DFT results

Task: estimate the harmonic transition-state theory on rev-vdW-DF2 result for the reaction RuCl2(CO)3* → RuCl2(CO)2* + CO* on Ru/Si-terminated CsCl-type RuSi(110) precovered with 16.5 Ru per nm² (0.97 nm² cell) (remark: this method missed its lab check on clean surfaces' barriers; the surface itself rearranges; the program warned about an electronic state; may be too fast, as any rise to the separated fragments isn't counted).
Answer: log10 of the reaction probability per collision from the gas (300 °C) 0.0

Task: estimate the harmonic transition-state theory on optB88-vdW//rev-vdW-DF2 result for Si2H6(ads) → SiH3SiH2(ads) + H(ads) on TaSi2(10-12) (Si termination, Cl precoverage 9.2 nm⁻²) (1.53 nm² cell) (remark: the same calculation in rev-vdW-DF2 missed its lab check on clean surfaces' barriers; the layer has a lower arrangement that the search missed; the surface itself rearranges; counts from the reactant's rearranged layer; the top may be too high, as its layer is in a higher form than the reactant's; may include a further rebuilding of the surface; the layer is metastable; no saddle was found on the path).
Answer: log10 of the reaction probability per collision from the gas (300 °C, if the layer doesn't block it) -17.7

Task: estimate the harmonic transition-state theory on rev-vdW-DF2 result for the reaction Ru(dmbd)(CO)3* → Ru(CH3C(CH2)C(CH2)CH2)(CO)3* + H* on Ru(10-15) precovered with 1.2 dmbd per nm² (1.69 nm² cell, dmbd: 2,3-dimethylbutadiene) (remark: this method missed its lab check on clean surfaces' barriers; may be too fast, as any rise to the separated fragments isn't counted).
Answer: log10 of the reaction probability per collision from the gas (300 °C, if the layer doesn't block it) 0.0

Task: estimate the harmonic transition-state theory on rev-vdW-DF2 result for the dissociation of WO2* into WO* and O* on the Si-terminated (112) surface of tetragonal WSi2 precovered with 16.9 Si/nm² (1.24 nm² cell) (remark: this method missed its lab check on clean surfaces' barriers; the layer has a lower arrangement that the search missed; the surface itself rearranges).
Answer: log10 of the reaction probability per collision from the gas (300 °C) 0.0

Q: What does harmonic transition-state theory on RPBE//rev-vdW-DF2 give for the reaction Sc(acac)3* → Sc(CH3C(O)CHC(CH2)O)(acac)2* + H* on Al/Sc-terminated Al3Sc(111) precovered with 1.5 acac per nm² (2.03 nm² cell, acac: acetylacetonate) (remark: the barrier may be too high, as the path starts above the reactants' lowest state; the layer rearranges into a higher form than its reference, and a lower one may exist; may be too fast, as any rise to the separated fragments isn't counted)?
A: The log10 of the reaction probability per collision from the gas (300 °C, if the layer doesn't block it) is -33.9.

Q: What does harmonic transition-state theory on rev-vdW-DF2 give for the reaction NiCp(NO)* → Ni(Cp)* + NO* on Ni/Si-terminated NiSi(111) precovered with 5.2 CH3 per nm² (1.16 nm² cell) (remark: this method missed its lab check on clean surfaces' barriers; the layer rearranges into a higher form than its reference, and a lower one may exist; may be too fast, as any rise to the separated fragments isn't counted)?
A: The log10 of the reaction probability per collision from the gas (300 °C, if the layer doesn't block it) is -2.1.

Task: estimate the harmonic transition-state theory on rev-vdW-DF2 result for the reaction H2O2* → 2 OH* on Rh(111) precovered with 1.3 hfac per nm² (1.57 nm² cell, hfac: hexafluoroacetylacetonate) (remark: this method missed its lab check on clean surfaces' barriers; any barrier to entering the layer is left out; the saddle is mainly another motion than the bond's breaking).
Answer: log10 of the reaction probability per collision from the gas (300 °C, if the layer doesn't block it) 0.0

Task: estimate the harmonic transition-state theory on RPBE//rev-vdW-DF2 result for dissociation of adsorbed SiH3N(CH3)2 into SiH2N(CH3)2* and H* on Si-terminated NiSi2(111) bearing 7.8 CO per nm² (1.15 nm² cell) (remark: the layer has a lower arrangement that the search missed; the layer is metastable; any barrier to entering the layer is left out; may be too fast, as any rise to the separated fragments isn't counted).
Answer: log10 of the reaction probability per collision from the gas (300 °C, if the layer doesn't block it) -19.1

Q: What does harmonic transition-state theory on RPBE//rev-vdW-DF2 give for SiH2I2(ads) → SiH2I(ads) + I(ads) on NbSi2(10-12) (Si termination, F precoverage 16.3 nm⁻²) (1.53 nm² cell) (remark: the layer has a lower arrangement that the search missed; the surface itself rearranges; the layer rearranges into a higher form than its reference, and a lower one may exist; may include a further rebuilding of the surface; only an estimate, as no saddle converged)?
A: The log10 of the reaction probability per collision from the gas (300 °C, if the layer doesn't block it) is -30.5.

Q: What does harmonic transition-state theory on rev-vdW-DF2 give for the reaction Ir(C2H4)2(acac)* → Ir(C2H4)2* + acac* on Ir(111) precovered with 11.2 Al per nm² (1.61 nm² cell, acac: acetylacetonate) (remark: this method missed its lab check on clean surfaces' barriers; the surface itself rearranges; the search may have missed a lower arrangement of the layer; DFT didn't follow the whole path; may be too fast, as any rise to the separated fragments isn't counted)?
A: The log10 of the reaction probability per collision from the gas (300 °C) is 0.0.

Task: estimate the harmonic transition-state theory on RPBE//rev-vdW-DF2 result for the reaction Co(tmeda)Cl2* → Co(tmeda)Cl* + Cl* on Co/Si-terminated CoSi(100) precovered with 10.2 H per nm² (1.56 nm² cell, tmeda: tetramethylethylenediamine) (remark: may be too fast, as any rise to the separated fragments isn't counted).
Answer: log10 of the reaction probability per collision from the gas (300 °C, if the layer doesn't block it) -21.8

Task: estimate the harmonic transition-state theory on optB88-vdW//rev-vdW-DF2 result for the surface step Si3H8* → SiH3SiH2* + SiH3* on Si-terminated C54-TiSi2(111) with a preadsorbed CH3CH(CH3)O coverage of 4.4 nm⁻² (1.36 nm² cell) (remark: the same calculation in rev-vdW-DF2 missed its lab check on clean surfaces' barriers; the layer has a lower arrangement that the search missed; the saddle has no imaginary mode on a rigid slab; the surface itself rearranges; counts from the reactant's rearranged layer; the top may be too high, as its layer is in a higher form than the reactant's; the search may have missed a lower arrangement of the layer).
Answer: log10 of the reaction probability per collision from the gas (300 °C, if the layer doesn't block it) -26.2

Q: What does harmonic transition-state theory on RPBE//rev-vdW-DF2 give for (CH3)3CNH2* → (CH3)3CNH* + H* on Mo(110) already carrying 5.3 × 10¹⁴ I adatoms/cm² (1.12 nm² cell) (remark: the layer rearranges into a higher form than its reference, and a lower one may exist; any barrier to entering the layer is left out; may be too fast, as any rise to the separated fragments isn't counted)?
A: The log10 of the reaction probability per collision from the gas (300 °C, if the layer doesn't block it) is -19.7.

Q: What does harmonic transition-state theory on RPBE//rev-vdW-DF2 give for the reaction Si3H8* → SiH3SiH2SiH2* + H* on Ni-terminated δ-Ni2Si(100) (axes b < a < c) precovered with 2.9 CH2CHCH2 per nm² (1.05 nm² cell) (remark: the layer rearranges into a higher form than its reference, and a lower one may exist)?
A: The log10 of the reaction probability per collision from the gas (300 °C, if the layer doesn't block it) is -7.4.

Task: estimate the harmonic transition-state theory on optB88-vdW//rev-vdW-DF2 result for the reaction Al(CH3)2Cl* → Al(CH3)Cl* + CH3* on Al-terminated θ-CuAl2(001) precovered with 3.8 (Cp) per nm² (1.83 nm² cell) (remark: the same calculation in rev-vdW-DF2 missed its lab check on clean surfaces' barriers; the barrier may be far too high, as the path may not begin at the reactant's lowest pose; the layer rearranges into a higher form than its reference, and a lower one may exist; the search may have missed a lower arrangement of the layer; may be too fast, as any rise to the separated fragments isn't counted).
Answer: log10 of the reaction probability per collision from the gas (300 °C, if the layer doesn't block it) -11.9

Q: What does harmonic transition-state theory on RPBE//rev-vdW-DF2 give for the reaction SiH3CH3* → SiH2CH3* + H* on Si-terminated tetragonal MoSi2(112) precovered with 16.9 F per nm² (1.24 nm² cell) (remark: the layer has a lower arrangement that the search missed; the surface itself rearranges; the layer rearranges into a higher form than its reference, and a lower one may exist; may include a further rebuilding of the surface; only an estimate, as no saddle converged)?
A: The log10 of the reaction probability per collision from the gas (300 °C, if the layer doesn't block it) is -22.9.